Computed values

r2SCAN+rVV10 gives initially unpassivated ruthenium (0001) surface with hydrogen adsorbed to an areal density of 15.9 atoms/nm² (lateral cell area of 0.76 nm²) an average Bader charge of added H at an fcc hollow site, bonded to 3 Ru of -0.26 e and an average bond distance r(H–Ru) at the fcc adsorption site (added H coordinated by 3 Ru) of 1.873 Å.

r2SCAN+rVV10 gives initially unpassivated nickel (100) surface with hydrogen adsorbed to an areal density of 1.0 atoms/nm² (lateral cell area of 0.96 nm²) a Q_Bader (mean) of added H bound to 4 Ni of -0.29 e and a r(H-Ni), average bond length for added H atoms bonded to 4 Ni of 1.840 Å.